InGaZnO4 in the amorphous phase, O atom (bonded to 1 In and 2 Ga; 2.82 Å from the defect) at an O vacancy holding one H (charge +1; as H on metal; the missing O was bonded to 3 In and 1 Zn; nearest metals Zn at 2.1 Å, In at 2.1 Å, In at 2.6 Å, In at 2.8 Å and Ga at 3.0 Å) | r2SCAN (remark: such values missed their lab check; a learned potential made the glass; the structure isn't a minimum in HSE06) | ¹⁷O quadrupole coupling C_Q (eQV_zz/h) 5.42 MHz | quadrupolar asymmetry parameter ηQ 0.07
a-In–Ga–Zn–O with cation ratio In:Ga:Zn = 1:3:2, O atom (bonded to 2 Ga and 1 Zn; 3.07 Å from the defect) at an O vacancy holding one H (charge -1; as H on metal; the missing O was bonded to 2 Ga and 1 Zn; nearest metals Zn at 1.9 Å, Ga at 2.0 Å, Ga at 2.7 Å, Ga at 3.2 Å and In at 3.4 Å) | r2SCAN (remark: such values missed their lab check; a learned potential made the glass; metals trap two of the electrons, and in HSE06 such forms are almost never as stable as charge +1) | ¹⁷O quadrupole coupling C_Q (eQV_zz/h) 4.80 MHz | quadrupolar asymmetry parameter ηQ 0.62
non-crystalline Ga-Zn oxide of metal composition Ga:Zn = 5:1, O atom (bonded to 2 Ga and 1 Zn; 3.09 Å from the defect) at an O vacancy holding one H (charge +1; as H on metal; the missing O was bonded to 3 Ga; nearest metals Ga at 2.0 Å, Ga at 2.4 Å, Ga at 2.5 Å, Ga at 3.1 Å and Zn at 3.5 Å) | HSE06 on r²SCAN geometries (remark: such values missed their lab check; a learned potential made the glass) | ¹⁷O quadrupole coupling C_Q (eQV_zz/h) 5.42 MHz
amorphous In-Ga-Zn oxide (In:Ga:Zn = 3:1:2), O atom (bonded to 3 In at 2.07 to 2.15 Å), defect-free, quenched sample 5 | HSE06 on r²SCAN geometries (remark: such values missed their lab check; a learned potential made the glass) | ¹⁷O quadrupole coupling C_Q (eQV_zz/h) 5.33 MHz
a-In–Ga–Zn–O with cation ratio In:Ga:Zn = 4:1:1, O atom (of a hydroxyl; neighbours In at 2.11 Å (which has 5 O), In at 2.15 Å (5 O); H at 0.990 Å; 0.99 Å from the defect) at interstitial H (charge +1; as a hydroxyl; nearest metals In at 2.6 Å, In at 2.6 Å, In at 2.7 Å, In at 3.2 Å and In at 3.5 Å) | r2SCAN (remark: such values missed their lab check; a learned potential made the glass; the structure isn't a minimum in HSE06) | ¹⁷O quadrupole coupling C_Q (eQV_zz/h) -4.96 MHz | quadrupolar asymmetry parameter ηQ 0.79
amorphous In-Ga-Zn oxide (In:Ga:Zn = 2:2:1), O atom (bonded to 2 In and 1 Ga at 1.84 to 2.13 Å), defect-free, quenched sample 7 | r²SCAN with semicore states (remark: such values missed their lab check; a learned potential made the glass) | ¹⁷O quadrupole coupling C_Q (eQV_zz/h) 5.99 MHz
In2O3 in the amorphous phase, O atom (bonded to 4 In at 2.08 to 2.54 Å), pristine, quenched model 1 | LAK on r²SCAN geometries (remark: such values missed their lab check; a learned potential made the glass) | ¹⁷O quadrupole coupling C_Q (eQV_zz/h) -2.60 MHz
non-crystalline In-Zn oxide of metal composition In:Zn = 1:1, O atom (bonded to 4 In; 3.37 Å from the defect) at interstitial H (charge -1; as H on metal; nearest metals Zn at 1.7 Å, Zn at 1.8 Å, In at 2.2 Å, Zn at 3.3 Å and Zn at 3.3 Å) | HSE06 on r²SCAN geometries (remark: such values missed their lab check; a learned potential made the glass; usually not the lowest form at this charge; includes a lasting rearrangement of the glass) | ¹⁷O quadrupole coupling C_Q (eQV_zz/h) 1.52 MHz
amorphous In-Ga-Zn oxide (In:Ga:Zn = 1:1:2), O atom (neighbours In at 2.13 Å (which has 5 O), In at 2.21 Å (5 O), In at 2.23 Å (6 O), In at 2.27 Å (6 O); 2.52 Å from the defect) at interstitial H (charge -1; as H on metal; nearest metals Zn at 1.5 Å, In at 2.0 Å, In at 3.3 Å, Zn at 3.6 Å and In at 3.7 Å) | r2SCAN (remark: such values missed their lab check; a learned potential made the glass; usually not the lowest form at this charge; includes a lasting rearrangement of the glass) | ¹⁷O quadrupole coupling C_Q (eQV_zz/h) -3.34 MHz | quadrupolar asymmetry parameter ηQ 0.44
a-In–Ga–Zn–O with cation ratio In:Ga:Zn = 5:1:6, O atom (bonded to 2 In and 1 Zn at 1.93 to 2.25 Å), pristine, quenched model 4 | r²SCAN with semicore states (remark: such values missed their lab check; a learned potential made the glass; the sign means little, as η is near 1) | ¹⁷O quadrupole coupling C_Q (eQV_zz/h) 4.06 MHz
a-In–Ga–Zn–O with cation ratio In:Ga:Zn = 2:1:3, O atom (neighbours Zn at 1.89 Å (which has 5 O), Ga at 1.92 Å (4 O), Zn at 1.97 Å (4 O), In at 2.45 Å (6 O); 3.93 Å from the defect) at an O vacancy (charge +2; the missing O was bonded to 2 In, 1 Ga and 1 Zn; nearest metals In at 2.2 Å, Ga at 2.3 Å, In at 2.3 Å, Zn at 2.9 Å and Zn at 3.4 Å) | LAK on r²SCAN geometries (remark: such values missed their lab check; a learned potential made the glass; includes a lasting rearrangement of the glass) | ¹⁷O quadrupole coupling C_Q (eQV_zz/h) -1.73 MHz | quadrupolar asymmetry parameter ηQ 0.56
amorphous In-Ga oxide (In:Ga = 1:1), O atom (bonded to 1 In and 2 Ga at 1.84 to 2.11 Å), defect-free, quenched sample 4 | r2SCAN (remark: such values missed their lab check; a learned potential made the glass) | ¹⁷O quadrupole coupling C_Q (eQV_zz/h) 6.74 MHz | quadrupolar asymmetry parameter ηQ 0.28